First-principles data

PBE gives a neutral vacant sulfur site (Va$_\text{S}$) in a sheet of Ga$_2$SeS (vs. pure elements, 32 atoms/cell) a formation energy E$_f$ of 2.68 eV.
PBEsol gives a neutral Ge-on-Si antisite in Ge2SiC (P-4m2) (32-atom cell, from the pure elements) a formation energy E$_f$ of 0.12 eV.
PBE gives a neutral vacant lithium site (Va$_\text{Li}$) in Li$_3$SbTe$_4$ (P-43m, No. 215) (vs. pure elements, 32 atoms/cell) a formation energy E$_f$ of 2.67 eV.
MACE-MPA-0 (machine-learned potential) gives a neutral vacant nickel site (Va$_\text{Ni}$) in Co$_3$NiSi$_4$ (R3, No. 146) (vs. pure elements, 32 atoms/cell) a formation energy E$_f$ of 1.27 eV.
r²SCAN predicts that a neutral vacant tungsten site (Va$_\text{W}$) in beta-tungsten monoboride (Cmcm, No. 63) (W-rich environment, 28 atoms per supercell) (remark: doubtful: it includes the strain energy of another functional's geometry) has a formation energy E$_f$ of 1.11 eV.
PBEsol predicts that a neutral vacant gallium site (Va$_\text{Ga}$) in GaAlP$_2$ (Pmn2$_1$, No. 31) (vs. pure elements, 32 atoms/cell) (remark: doubtful: it includes the strain energy of another functional's geometry) has a formation energy E$_f$ of 4.72 eV.
PBEsol gives a neutral vacant oxygen site (Va$_\text{O}$) (3-fold site) in lanthanum yttrium oxide (LaYO$_3$) (P3m1, No. 156) (vs. pure elements, 30 atoms/cell) a formation energy E$_f$ of 6.47 eV.
rev-vdW-DF2 predicts that a neutral vacant boron site (Va$_\text{B}$) (site 2 of 2) in boron nitride (BN) (P-6m2, No. 187) (N-rich environment, 36 atoms per supercell) has a formation energy E$_f$ of 7.33 eV.
PBEsol gives a neutral vacant nitrogen site (Va$_\text{N}$) (site 1 of 4) in α-silicon nitride (Si-rich environment, 28 atoms per supercell) a formation energy E$_f$ of 3.46 eV.
PBE predicts that a neutral O interstitial in Zr3CN (R32) (30-atom cell, from the pure elements) (remark: doubtful: it includes the strain energy of another functional's geometry) has a formation energy E$_f$ of -5.47 eV.
PET-OMat-S (machine-learned potential) gives a neutral vacant tantalum site (Va$_\text{Ta}$) in TaTi$_3$Si$_4$ (Pmmm, No. 47) (vs. pure elements, 32 atoms/cell) a formation energy E$_f$ of 1.50 eV.
PET-OMat-S (machine-learned potential) predicts that neutral aluminum on the gallium site (Al$_\text{Ga}$) (site 1 of 2) in InGaAlP$_3$ (P3m1, No. 156) (vs. pure elements, 36 atoms/cell) has a formation energy E$_f$ of -0.42 eV.
PET-OMat-S (machine-learned potential) predicts that neutral interstitial silicon (Si$_\text{i}$) in Si$_3$C (P-4m2, No. 115) (Si-rich environment, 32 atoms per supercell) has a formation energy E$_f$ of 1.99 eV.
PET-OMat-S (machine-learned potential) gives a neutral vacant tellurium site (Va$_\text{Te}$) (next to 3 Nb) in WNbSe$_2$Te$_2$ (P3m1, No. 156) (vs. pure elements, 24 atoms/cell) (remark: doubtful: it includes the strain energy of another functional's geometry) a formation energy E$_f$ of 1.70 eV.
r²SCAN gives a neutral vacant arsenic site (Va$_\text{As}$) in zinc-blende boron arsenide (B-rich environment, 54 atoms per supercell) a formation energy E$_f$ of 5.45 eV.
LDA predicts that a neutral Al-on-Ti antisite (site 2 of 4) in Ti4TaNb2Al9 (Pmmm) (32-atom cell, from the pure elements) has a formation energy E$_f$ of 0.21 eV.